Computed values

[r²SCAN+rVV10] amorphous Si0.65Na0.22Ba0.13O1.54 (remark: a learned potential made the glass): average Z*(Ba) = 2.54 e, average Z*(Na) = 1.08 e, average Z*(O) = -1.66 e, average Z*(Si) = 3.06 e
[r²SCAN+rVV10] amorphous silicon oxynitride (SiON0.667) (remark: a learned potential made the glass): average Z*(N) = -2.15 e, average Z*(O) = -1.81 e, average Z*(Si) = 3.23 e
[r²SCAN+rVV10] amorphous Hf0.74Si0.18Mg0.08O1.92 (remark: a learned potential made the glass): average Z*(Hf) = 4.84 e, average Z*(Mg) = 2.21 e, average Z*(O) = -2.29 e, average Z*(Si) = 3.46 e
[r²SCAN+rVV10] amorphous P12Ge11As9Se68 (remark: a learned potential made the glass): average Z*(As) = 1.75 e, average Z*(Ge) = 2.46 e, average Z*(P) = 1.37 e, average Z*(Se) = -0.87 e
[r²SCAN+rVV10] amorphous silicon boron oxynitride (Si0.66B0.34O1.495N0.223) (remark: a learned potential made the glass; the cells have voids): average Z*(B) = 2.14 e, average Z*(N) = -1.88 e, average Z*(O) = -1.62 e, average Z*(Si) = 3.20 e
[r²SCAN+rVV10] amorphous Te0.49Si0.33Se0.18 (remark: a learned potential made the glass): average Z*(Se) = -1.36 e, average Z*(Si) = 1.86 e, average Z*(Te) = -0.75 e
[r²SCAN+rVV10] amorphous Hf0.31Al0.3Si0.21Y0.18O1.76 (remark: a learned potential made the glass): average Z*(Al) = 2.86 e, average Z*(Hf) = 4.66 e, average Z*(O) = -2.08 e, average Z*(Si) = 3.33 e, average Z*(Y) = 3.75 e
[r²SCAN+rVV10] amorphous In0.7Mg0.3O1.35 (remark: a learned potential made the glass): average Z*(In) = 3.18 e, average Z*(Mg) = 2.06 e, average Z*(O) = -2.10 e